When Mg₂Ge₂Sb₃As (C2, no. 5) is calculated with LC-ωPBE (remark: doubtful: it includes the strain energy of another functional's geometry), the mixing energy relative to MgGeAs₂ and MgGeSb₂ in the I4̄2d structure is 12.03 meV per atom.

When MgGeSbAs (I2₁2₁2₁, no. 24) is calculated with DFT-HSE06, the mixing energy relative to MgGeAs₂ and MgGeSb₂ in the I4̄2d structure is 23.49 meV per atom.